anatase (TiO2), (110) biaxial strain, ε = -0.5% / Buckingham (force field) / E(ε) − E(0) 0.361 meV atom⁻¹ / mean in-plane stress σ_∥ (positive = tensile) -1.023 GPa
WCdZn2O6 [Imm2] / SevenNet-0 (machine-learned potential) (remark: without LO-TO splitting) / highest-frequency Γ mode without LO–TO splitting 806 cm^-1
B20 PtAl [P213], at 3 GPa / EAM (force field) / volume 15 Å3/atom
BiLi2SbO6 [R3] / PET-OMAD-S (machine-learned potential) / volume 12 Å3/atom
Ag6Cl5I [Cmmm] / PBEsol / E_f -0.4 eV/atom
Nb2Hf2CN3 [Pm] / LDA (remark: doubtful: it includes the strain energy of another functional's geometry) / E_f -1.8 eV/atom
Al2PBi [R3m] / SCAN (remark: doubtful) / density of states N(E) averaged over approximately E_F ± 0.2 eV 0.021 states/eV per atom
PrFe6Sn6 [Cmcm] / PBE / volume 18 Å3/atom